Simulation summary

We ran LDA on BaWF6 in Fm-3m and found that its shear modulus (VRH average) is 17.88 GPa, its modulus of elasticity (Hill average) is 48.87 GPa, its elastic modulus C11 is 162.5 GPa, its elastic modulus C12 is 10.12 GPa, its elastic modulus C44 is 2.37 GPa and its ν_VRH is 0.366.